optB88-vdW//r²SCAN+rVV10 run on Ru(0001) (clean surface), reaction [C5HF6O2]* + HfCl4 → Cl* + [C5HF6O2]HfCl3* at a full inhibitor layer of hexafluoroacetylacetone (enol) (bound by Hhfac → C5HO2F6* + ½ H2; 2.5 per nm²), surface cell area 1.57 nm² (remark: not checked against measurements; from a constrained structure, not a true saddle; the top may be a constrained point on the way into the layer) finished: ETS − E(separated reactants) = 0.38 eV
ωB97M-V//r²SCAN+rVV10 run on amorphous SiO2 with 4.1 OH per nm², reaction O-H* + Hf(MeCp)2Me2 → O-Hf(MeCp)2Me* + CH4 (Hf(MeCp)2Me2 = dimethylbis(methylcyclopentadienyl)hafnium) at a full inhibitor layer of bis(dimethylamino)dimethylsilane (bound by SiMe2(NMe2)2 + H* → SiC4H12N* + C2H7N; 2.1 per nm²), 1.45 nm² cell (remark: not checked against measurements; one patch of a glass that a learned potential made; the slab has a lower form) finished: ETS − E(separated reactants) = 0.49 eV, reaction barrier from the adsorbed state = 1.50 eV, TS energy on the inhibited surface relative to that on the uninhibited surface, each at its best site = 0.95 eV, reaction energy to the adsorbed products, relative to the separated reactants = -1.29 eV, ΔE_rxn (separated reactants → separated products) = -1.39 eV
rev-vdW-DF2//r²SCAN+rVV10 run on amorphous HfO2 with 6.7 OH per nm², reaction O-[C3H9Si]* + Hf(NMe2)4 → O-Hf(NMe2)3* + [C3H9Si]NMe2 (Hf(NMe2)4 = tetrakis(dimethylamido)hafnium) at a full inhibitor layer of chlorotrimethylsilane (bound by SiMe3Cl + H* → SiC3H9* + HCl; 2.5 per nm²), less one molecule per cell,, 1.19 nm² cell (remark: not checked against measurements; from a constrained structure, not a true saddle; one patch of a glass that a learned potential made; other bonds change too) finished: ETS − E(separated reactants) = 0.03 eV, reaction barrier from the adsorbed state = 0.95 eV
optB88-vdW//r²SCAN+rVV10 run on W(110) (clean surface), reaction HfCp2Me2 → Hf(C5H5)2Me* + Me* (HfCp2Me2 = bis(cyclopentadienyl)dimethylhafnium) at a full inhibitor layer of 3-hexyne (bound by hexyne → C6H9* + ½ H2; 3.4 per nm²), surface cell area 1.48 nm² (remark: not checked against measurements) finished: ETS − E(separated reactants) = 2.35 eV, reaction barrier from the adsorbed state = 3.11 eV, TS energy on the inhibited surface relative to that on the uninhibited surface, each at its best site = 3.91 eV